## MoW3N4 in Pmm2
RPA@r2SCAN results
energy relative to the Imm2 order: -3.844 meV/atom

## In2AsPS6 in Pmmn
AM05 results
remark: doubtful: it includes the strain energy of another functional's geometry
energy relative to the Imm2 order: -0.105 meV/atom

## NiPt2Ti3Si3 in Cm
PBEsol results
energy relative to the Imm2 order: 1.916 meV/atom

## Cd3S2Te in Cc
Stillinger-Weber (force field) results
energy relative to the Imm2 order: 1.292 meV/atom

## Na2RbCsSeS in Pmm2
HSE06 results
energy relative to the Imm2 order: 1.992 meV/atom

## CrNbHfN3 in C2/c
HSE12s results
remark: doubtful: it includes the strain energy of another functional's geometry
energy relative to the Imm2 order: -16.37 meV/atom

## SbAs in Pmma, Pmma-ordered, unlike-pair fraction 33%
r2SCAN+rVV10 results
remark: doubtful: it includes the strain energy of another functional's geometry
energy relative to the Imm2 order: 77.49 meV/atom

## CuZnMg5Ca in C2/m
HSE12s results
remark: doubtful: it includes the strain energy of another functional's geometry
energy relative to the Imm2 order: 1.138 meV/atom

## KNaCu2S2 in Pmma, Cm order with 57% unlike pairs
PBEsol+D3 results
remark: doubtful: it includes the strain energy of another functional's geometry
energy relative to the Imm2 order: 0.973 meV/atom

## Ti2Mg2SrO7 in P1
LDA results
remark: doubtful: it includes the strain energy of another functional's geometry
energy relative to the Imm2 order: 36.75 meV/atom

## TcTlCsFCl5 in P4mm
LDA results
remark: doubtful: it includes the strain energy of another functional's geometry
energy relative to the Imm2 order: -12.88 meV/atom

## Ge2SnSSe2 in C2, C2-ordered, unlike-pair fraction 50%
HSEsol results
remark: doubtful: it includes the strain energy of another functional's geometry
energy relative to the Imm2 order: -2.379 meV/atom

## InPd4BiSb2 in Cm, Cm order
HSE06 results
remark: doubtful: it includes the strain energy of another functional's geometry
energy relative to the Imm2 order: -7.679 meV/atom

## Sn3SSeTe in C2/m, C2-ordered, unlike-pair fraction 57%
AM05 results
remark: doubtful: it includes the strain energy of another functional's geometry
energy relative to the Imm2 order: -11.47 meV/atom

## Zn2Cd2MgO5 in P1, P1 ordering
PBEsol results
energy relative to the Imm2 order: 3.502 meV/atom

## Zn2Ca2Sr3Ba5 in I4mm, I4mm-ordered, unlike-pair fraction 29%
HSE06 results
remark: doubtful: it includes the strain energy of another functional's geometry
energy relative to the Imm2 order: 12.28 meV/atom

## SnSc2Se2Te2 in P1
revTPSS results
remark: doubtful: it includes the strain energy of another functional's geometry
energy relative to the Imm2 order: 11.97 meV/atom

## Hg3S2Te in Cm
PBEsol results
energy relative to the Imm2 order: 0.000 meV/atom

## Na3BrI2 in Cm, Cm-ordered, unlike-pair fraction 50%
PBEsol results
energy relative to the Imm2 order: 1.672 meV/atom

## Pd5Ag3 in Cm
HSE06 results
remark: doubtful: it includes the strain energy of another functional's geometry
energy relative to the Imm2 order: -1.579 meV/atom

## ZrTi2Pd5 in I4/mmm
optPBE-vdW results
remark: doubtful: it includes the strain energy of another functional's geometry
energy relative to the Imm2 order: 12.45 meV/atom

## Ag2GeS3 in Cc
PBEsol results
energy relative to the Imm2 order: -15.64 meV/atom

## Rb2PdSSe in C2/m, C2/m order with 50% unlike pairs
HSE06 results
energy relative to the Imm2 order: -0.637 meV/atom

## Pb4Se3Te in P2/c
vdW-DF3-opt1 results
remark: doubtful: it includes the strain energy of another functional's geometry
energy relative to the Imm2 order: -9.983 meV/atom

## Cu2SiSe3 in Cm, Cm order with 50% unlike pairs
AM05 results
remark: doubtful: it includes the strain energy of another functional's geometry
energy relative to the Imm2 order: 90.09 meV/atom

## TiZrAs2Se2 in C2/m
MS-B86bl results
remark: doubtful: it includes the strain energy of another functional's geometry
energy relative to the Imm2 order: 1.578 meV/atom

## W2SSe3 in P3m1
LDA results
remark: doubtful: it includes the strain energy of another functional's geometry
energy relative to the Imm2 order: 5.439 meV/atom

## CsBH2F2 in P-4m2, Pmm2-ordered, unlike-pair fraction 67%
HSE06 results
energy relative to the Imm2 order: 4.309 meV/atom

## Pb2CdS2Se in C2/m
SOGGA results
remark: doubtful: it includes the strain energy of another functional's geometry
energy relative to the Imm2 order: -1.803 meV/atom

## Au5Ag3Ti4 in I4mm, I4mm-ordered, unlike-pair fraction 30%
vdW-DF3-opt2 results
remark: doubtful: it includes the strain energy of another functional's geometry
energy relative to the Imm2 order: 57.92 meV/atom

## Li2GeTe3 in Cc
WC results
remark: doubtful: it includes the strain energy of another functional's geometry
energy relative to the Imm2 order: -31.70 meV/atom

## Zn2SnCd2Te5 in Cc
HSE06 results
remark: doubtful: it includes the strain energy of another functional's geometry
energy relative to the Imm2 order: -1.918 meV/atom